compound & symmetry & theory & remark & mixing energy relative to Co$_{2}$Ti$_{3}$Ge$_{4}$ and Co$_{2}$Zr$_{3}$Ge$_{4}$ in the C2/m structure [meV per atom] \\
\hline
Co$_{2}$ZrTi$_{2}$Ge$_{4}$ & C2/m & mBEEF & doubtful: it includes the strain energy of another functional's geometry & -26.22 \\